DFT results

Li3AuS2 (space group Ibam, No. 72); r²SCAN+rVV10; enthalpy of formation: -1.16 eV/atom
Y8Si11 (010) surface (space group Imm2, No. 44); DFT (PBEsol); γ_surf: 1.25 J/m²
InSiTe3 (space group P-31m, No. 162), Ge dopant on an In site; the study of a defect in HSE06 (with r²SCAN+rVV10's lattice and size correction); depth of the defect donor level from the conduction band edge (HSE06 hybrid functional): 0.82 eV; HSE06 defect acceptor level above the VBM: 0.37 eV; deepest defect transition level measured from the nearer of the VBM and CBM (HSE06): 0.37 eV
Pd13Si2 (111) surface (space group P-1, No. 2); r2SCAN meta-GGA; workfunction: 4.81 eV
RbAu(SeO4)2 (10-1) surface (space group C2/m, No. 12); band alignment (HSE06, as a correction to r²SCAN+rVV10); barrier height min(Φe, Φh) from CdTe at the HSE06 level: -1.71 eV; HSE06 hole injection barrier from CdTe at the lowest-energy surface: 3.25 eV; ΔEc relative to CdTe (HSE06, most stable surface): -1.71 eV
GaHf6N3 (30-1) surface (space group P2_1/m, No. 11); DFT-LDA; workfunction: 4.21 eV
perovskite neodymium orthochromite; r²SCAN, with HSE06's ε∞; ε(0): 17.5
Zn2SiO4 (zinc orthosilicate) (space group Pbca, No. 61), Li dopant on a Zn site; r²SCAN, against HSE06's band edges; acceptor energy level EA measured from the top of the valence band: 1.45 eV
Sr8Y3Cu8CrNb4O32 (space group Cm, No. 8); r²SCAN+U; enthalpy of formation: -2.60 eV/atom
KMo2SbO8 (space group P-1, No. 2); HSE06 hybrid DFT; computed Eg: 3.41 eV
MgCu24Al7 (space group Imm2, No. 44); r2SCAN meta-GGA; bulk modulus B: 146 GPa
ZrNi2Si3 (space group I4/mmm, No. 139); DFT (PBEsol); net spin moment: 0.00 Bohr magnetons per atom
ScGe (scandium monogermanide) (space group Pnma, No. 62), (010) surface plane; r2SCAN meta-GGA; γ_surf: 1.20 J/m²
Cs2SnO3 (cesium stannate) (space group Cmcm, No. 63); HSE06 hybrid DFT; computed direct gap Eg^dir: 4.19 eV; computed fundamental gap including spin–orbit effects: 4.19 eV
orthorhombic zinc tin nitride (space group Pna2_1, No. 33), K dopant on a Zn site; the study of a defect (r²SCAN, against HSE06's band edges, with one trapped carrier's self-interaction removed); ΔHf of the defect at EF = E_VBM + Eg/2 in its most favorable growth limit: 5.38 eV; formation energy of the defect on its preferred site (Fermi level at midgap, most favourable chemical potentials): 5.38 eV
TlYTe2 (space group R-3m), (0001) surface; r²SCAN+rVV10; γ_surf: 0.32 J/m²
Pb4Bi2Te7 (space group R-3m), neutral Te vacancy; r²SCAN+rVV10; total magnetic moment difference (cell with one vacancy minus perfect cell): 0.00 μ_B
MgZr2Cu (space group P4/mmm, No. 123); revTPSS; calculated density: 5.81 g/cm^3; DOS(EF): 1.05 per eV per atom
TiV4W (40-1) surface (space group C2/m, No. 12); r2SCAN meta-GGA; workfunction: 3.78 eV
InHf3N2 (space group P6_3/mmc, No. 194), B at infinite dilution; r2SCAN meta-GGA; N-site substitutional solution enthalpy of B: -1.46 eV; N-site substitutional solution enthalpy of B at solute saturation: -0.01 eV; misfit volume of substitutional boron on the nitrogen sublattice: 6.1 Å3
AgGaTe2 (space group I-42d); an optimally tuned hybrid (PBE-based); SR exact-exchange weight from optimal tuning: 30.3 %; second central moment of the Wannier function used in the tuning procedure: 3.14 Å²
CaAcIn (space group P6_3/mmc, No. 194); r2SCAN meta-GGA; volume: 35.0 Å^3/atom
MnAsSe4 (space group C2/m); r²SCAN+rVV10; enthalpy of formation: -0.35 eV/atom
Bi2Se3 (bismuth triselenide) (space group C2/m, No. 12); r²SCAN+rVV10; enthalpy of formation: -0.38 eV/atom [measured: Bi2Se3 (R-3m): formation enthalpy -140.2 kJ/mol]
Cs16Hg7BeI8Br24 (space group Cm), (001) surface; r2SCAN meta-GGA; γ_surf: 0.07 J/m²
Zr3Rh4Si4 (space group Immm, No. 71); r2SCAN meta-GGA; volume: 15.6 Å^3/atom
AgMnBr4 (001) surface (space group P2_1/c, No. 14); r²SCAN+rVV10; ionization potential: 6.41 eV
Tl2PbS2 (space group P-3m1, No. 164); r²SCAN+rVV10; bulk modulus B: 29 GPa
Ta24W7Mn (space group Fmmm, No. 69); r2SCAN meta-GGA; enthalpy of formation: -0.05 eV/atom
Sm2SnI2 (space group R-3m, No. 166); HSE06 hybrid DFT (remark: 4f levels left out); computed direct gap Eg^dir: 0.66 eV
FeTiO3 (space group Cc); r²SCAN+U (on a learned potential's structures, which DFT didn't relax again where its forces were small, with any size correction from that potential's own relaxations); interstitial H migration barrier along the lowest-energy path: 0.488 eV
Fe6AlGe (space group P4/mmm, No. 123); r2SCAN meta-GGA; weighted surface energy of the Wulff shape: 2.02 J/m²; dominant facet family's share of the equilibrium crystal shape (ECS) area: 47 %; equilibrium morphology flatness: 1.04; Wulff shape sphericity Ψ: 0.95; formation energy of a 5 nm nanoparticle: 0.093 eV/atom